| Crystal | Symmetry | Case | Functional | Result |
|---|---|---|---|---|
| C14H14N4O6 | P-1, triclinic | +1.2% [010] uniaxial strain | r2SCAN+D3(BJ) | strain energy per atom 0.060 meV atom⁻¹; uniaxial stress (tension positive) 0.213 GPa |
| PdSBr | C2/m | +3% biaxial strain in the (001) plane | r2SCAN+rVV10 | strain energy per atom 9.356 meV atom⁻¹; average in-plane normal stress (+ tensile, − compressive) 2.135 GPa |
| NaTaI6 | C2/m | -1% biaxial strain in the (010) plane | rev-vdW-DF2 | strain energy per atom 0.852 meV atom⁻¹; average in-plane normal stress (+ tensile, − compressive) -0.335 GPa |
| Br1 Cs1 O6 Pd1 | P312, trigonal | (11-20) biaxial strain, ε = +1.5% | vdW-DF-cx | strain energy per atom 2.119 meV atom⁻¹; average in-plane normal stress (+ tensile, − compressive) 1.394 GPa |
| Ta2GaC MAX phase | P6_3/mmc, hexagonal | +2.25% [1-100] uniaxial strain | MACE-MPA-0 (machine-learned potential) | strain energy per atom 5.924 meV atom⁻¹; uniaxial stress (tension positive) 5.860 GPa |
| FeSbSe | P21/c | -2.4% biaxial strain in the (001) plane | PET-OMat-S (machine-learned potential) | strain energy per atom 20.54 meV atom⁻¹; average in-plane normal stress (+ tensile, − compressive) -7.781 GPa |
| WAu3 intermetallic | Pmmn, orthorhombic | +1.5% [010] uniaxial strain | EAM (force field) | strain energy per atom 0.974 meV atom⁻¹; uniaxial stress (tension positive) 1.149 GPa |
| Ti4CuAl | P4/mmm | -1.5% biaxial strain in the (110) plane | MACE-MPA-0 (machine-learned potential) | strain energy per atom 2.994 meV atom⁻¹; average in-plane normal stress (+ tensile, − compressive) -2.089 GPa |
| tin bismuth sulfide (SnBi4S7) | Cm, monoclinic | -4.5% [100] uniaxial strain | PBEsol | strain energy per atom 5.373 meV atom⁻¹; uniaxial stress (tension positive) -1.673 GPa |
| ordered Cd0.4Zn0.6S0.4Te0.6 | R3m, rhombohedral | (0001) biaxial strain, ε = -2% | r2SCAN | strain energy per atom 7.320 meV atom⁻¹; average in-plane normal stress (+ tensile, − compressive) -2.069 GPa |
| ordered Sn0.5Ge0.5S0.5Se1.5 | P3m1, trigonal | (0001) biaxial strain, ε = +2.4% | SevenNet-0+D3(BJ) (machine-learned potential) | strain energy per atom 8.782 meV atom⁻¹; average in-plane normal stress (+ tensile, − compressive) 2.428 GPa |
| Bi1 Ca2 Cd1 P1 | Cmc2_1, orthorhombic | uniaxial [100] strain of -2.25%, laterally clamped | PBEsol | strain energy per atom 4.592 meV atom⁻¹; uniaxial stress (tension positive) -2.376 GPa |